Simulation summary

## Ba2OI2 (space group Cmmm)
WC results
average volume per atom: 33.7 A^3/atom

## PtZrS₂Se₂, two-dimensional structure
MS2 results
harmonic average of the effective mass of holes over crystal directions: 0.630 m0

## NbCu₃Se₂S₂ (space group Cmm2, no. 35), biaxially strained by +1% in the (001) plane, cell otherwise fixed
GLLB-SC results
harmonic average of the effective mass of holes over crystal directions: 0.668 m0

## NbLi₂AsO₆ (space group R3, no. 146)
GGA-PBE results
remark: doubtful
harmonic average of the effective mass of holes over crystal directions: 3.046 m0

## Pt₂NBr (space group P4̄m2, no. 115)
MACE-MPA-0 (machine-learned potential) results
remark: doubtful: it relaxed to a cell whose proportions differ from the given one's by over 8%; without LO-TO splitting
highest-frequency Γ mode without LO–TO splitting: 445 cm^-1

## Ba2Hf2O5S (space group Pmmm)
PBE0@PBE results
calculated minimum vertical band gap: 4.419 eV

## Ni₂CoFe (space group C2/m, no. 12)
MEAM (force field) results
Voigt–Reuss–Hill shear modulus: 86.07 GPa
Young's modulus (Voigt–Reuss–Hill average): 227.0 GPa
ν_VRH: 0.319
v_L (polycrystal): 6.145 km s⁻¹
shear sound speed (polycrystalline): 3.170 km s⁻¹
elastic Debye temperature θ_D: 471.6 K

## Ni2AlSb (space group P4mm), +3% biaxial strain in the (100) plane
GGA-PBE results
density of states within about 0.2 eV of the Fermi energy: 0.390 states/eV per atom
mean carrier speed at the Fermi energy: 4.987 10⁵ m/s
mean in-plane stress σ_∥ (positive = tensile): 2.014 GPa

## CoNiSi4 (space group R-3m), -1.6% biaxial strain in the (11-20) plane
GFN1-xTB (tight binding) results
average volume per atom: 14.0 A^3/atom

## HfSnO₃ (space group R3̄, no. 148), biaxially strained by -1.5% in the (0001) plane
rev-vdW-DF2 results
a-axis length: 5.332 Å
lattice constant c: 20.75 Å
crystal density: 6.733 g/cm3
avg. NN distance r_NN: 2.091 Å
shortest O nearest-neighbour distance: 2.072 Å
distance from oxygen to the furthest atom in its first coordination sphere: 2.165 Å

## L12 TiCo3 (space group Pm-3m), -1% biaxial strain in the (110) plane
r2SCAN meta-GGA results
remark: doubtful
density of states within about 0.2 eV of the Fermi energy: 0.774 states/eV per atom
mean carrier speed at the Fermi energy: 3.007 10⁵ m/s
spin polarization near the Fermi level: -90.68 %
maximum spin magnetic moment on a single atom: 1.331 Bohr magnetons

## Bi₃GaIn₂ (space group P3m1, no. 156)
PET-OMAD-S (machine-learned potential) results
formation energy: 0.06 eV per atom

## MoWO₆ (space group P4cc, no. 103), biaxially strained by +1% in the (110) plane
GGA-PBEsol results
a-axis length: 5.239 Å
lattice constant c: 8.055 Å
crystal density: 5.645 g/cm3
avg. NN distance r_NN: 1.811 Å
shortest O nearest-neighbour distance: 1.710 Å
distance from oxygen to the furthest atom in its first coordination sphere: 1.902 Å

## Zn₂CdSSe₂ (space group P3m1, no. 156)
SevenNet-0 (machine-learned potential) results
average volume per atom: 24.4 A^3/atom

## AuSbCl₂I₂ (space group P3m1, no. 156)
PBE+D3(BJ) results
formation energy: -0.33 eV per atom

## Sb₄GaVO₁₀ (space group Cm, no. 8), biaxially strained by -1.6% in the (001) plane
GGA-PBE results
distance from vanadium to the furthest atom in its first coordination sphere: 1.729 Å
perpendicular strain ε_⊥ along the (001) normal: 0.434 %